Simulation summary

PBEsol run on SnPbPBr (P2/m) finished: mean distance from Br to its 6 nearest neighbours = 3.226 Å